DFT results

| compound | system | theory | remark | ΔE<sub>B</sub>(Ga 1s, initial state) with respect to the pristine-film Ga average [eV] | initial-state ΔBE(Ga 1s) vs. the same atom without the defect [eV] |
|---|---|---|---|---|---|
| amorphous gallium-zinc oxide (5:1 Ga:Zn) | Ga atom (with a share of the trapped electrons; neighbours O at 1.86, 1.89 and 1.91 Å; nearest metal Ga at 2.40 Å; 1.43 Å from the defect) at an O vacancy with one H 2.2 Å away (charge -1; as H on metal; the missing O was bonded to 2 Ga and 1 Zn; the metals nearest to the vacant site are Ga at 1.4 Å, Ga at 1.6 Å, Zn at 2.4 Å, Ga at 2.7 Å and Zn at 3.1 Å) | r2SCAN | not checked against measurements; a learned potential made the glass; metals trap two of the electrons; without the cell's charged background, about 0.2 eV higher per unit of positive charge; with the core hole its sign may differ | -0.16 | 0.03 |
| amorphous indium-gallium oxide (1:5 In:Ga) | Ga atom (bonded to 4 O; 2.99 Å from the defect) at an O vacancy holding one H (charge +1; as H on metal; the missing O was bonded to 1 In and 2 Ga; nearest metals Ga at 2.0 Å, In at 2.1 Å, Ga at 3.0 Å, Ga at 3.1 Å and Ga at 3.6 Å) | r2SCAN | not checked against measurements; a learned potential made the glass; without the cell's charged background, about 0.2 eV higher per unit of positive charge; with the core hole its sign may differ | 0.48 | -0.03 |
| amorphous gallium-zinc oxide (2:1 Ga:Zn) | Ga atom (with a share of the trapped electrons; neighbours O at 1.83, 1.86 and 1.91 Å; nearest metal Zn at 2.49 Å; 1.57 Å from the defect) at an O vacancy (charge 0; the missing O was bonded to 2 Ga and 1 Zn; nearest metals Ga at 1.5 Å, Ga at 1.6 Å, Zn at 1.6 Å, Zn at 3.7 Å and Ga at 3.8 Å) | r2SCAN | not checked against measurements; a learned potential made the glass; with the core hole its sign may differ | 0.27 | 0.56 |
| amorphous Ga-Zn oxide (Ga:Zn = 1:1) | Ga atom (bonded to 4 O; 3.97 Å from the defect) at an O vacancy holding one H (charge -1; as H on metal; the missing O was bonded to 2 Ga and 1 Zn; nearest metals Ga at 1.9 Å, Zn at 2.1 Å, Ga at 2.6 Å, Zn at 3.0 Å and Zn at 3.1 Å) | r2SCAN | not checked against measurements; a learned potential made the glass; metals trap two of the electrons; without the cell's charged background, about 0.2 eV higher per unit of positive charge; with the core hole its sign may differ | -0.08 | -0.13 |